We ran HSE06 on Al2Cu (space group Cmcm) and found that its near-Fermi-level density of states (DOS, window half-width ≈ 0.2 eV) is 0.297 states/eV per atom.

When FeRhSi2 (space group P4/mmm) (on the lattice of FeCoSi2) is calculated with MACE-MPA-0 (machine-learned potential), the lowest ω_opt(Γ) (< 0 if imaginary) is 215.5 cm⁻¹.

We ran HSE06 on BaCa2S3 (space group Immm) and found that its aggregate shear-wave velocity VS is 3.160 km s⁻¹ and its elastic Debye temperature θD is 350.1 K.

We ran PBEsol on NiPt2Ru3 (space group P4/mmm) (biaxially strained by +0.75% in the (100) plane) and found that its V/N is 13.5 Å3/atom.

We ran PBEsol on Al5Ru3 (space group Cmm2) (remark: doubtful: it relaxed to a cell whose proportions differ from the given one's by over 8%) and found that its V/N is 13.9 Å3/atom.

When AgCuMgSe2 (space group P2/c) is calculated with rev-vdW-DF2, the harmonic average of the effective mass of holes over crystal directions is 0.592 m0.

We ran DD-RSH-CAM on KNaO4Zn3 (space group Cm) and found that its computed minimum direct band gap is 4.604 eV.

We ran PBEsol+SOC on AuBa2FeN (space group P4/mmm) and found that its magnetization M is 0.22 μB/atom.

We ran PBEsol on Ge4SSeTe2 (space group R3m) (biaxially strained by -0.5% in the (0001) plane) and found that its lowest ω_opt(Γ) (< 0 if imaginary) is 50.95 cm⁻¹.

We ran r²SCAN+D3(BJ) on ZrSn2S4Se2 (space group P3m1) and found that its V/N is 23.9 Å3/atom.

We ran r2SCAN on F6LuZr (space group Fm-3m) and found that its formation energy is -3.89 eV per atom.

When GeO4Sn (space group Pmmm) (+1.5% axial strain in the [100] direction) is calculated with r2SCAN, the lowest ω_opt(Γ) (< 0 if imaginary) is 95.22 cm⁻¹.